DFT results

Q: What does r2SCAN give for ScPd₅Zn₄(110) surface in #123 (9.0 Å thick film)?
A: The work function is 4.40 eV.

Task: estimate the HISS result for Mg₅LaY₂(100) surface in #139 (7.9 Å thick film).
Answer: work function 3.54 eV

Task: estimate the vdW-DF-cx result for the (010) surface of Rh5Sn in C2/m (5.8 Å film).
Answer: work function 5.07 eV

Task: estimate the HISS result for the (101) surface of Ca5Pd4Au in P4/mmm (13.7 Å film).
Answer: work function 3.32 eV

Task: estimate the r2SCAN+SOC result for Au₃Ag₂(110) surface in #139 (6.1 Å thick film).
Answer: work function 4.79 eV

Q: What does LDA give for PtAu₃In₂(100) surface in #12 (6.3 Å thick film)?
A: The work function is 4.57 eV.

Q: What does r2SCAN give for HfTiTa₂Ge₂(100) surface in #107 (5.7 Å thick film)?
A: The work function is 4.05 eV.

Q: What does r2SCAN+SOC give for Ti₂InN(101̄0) surface in #194 (5.3 Å thick film)?
A: The work function is 4.04 eV.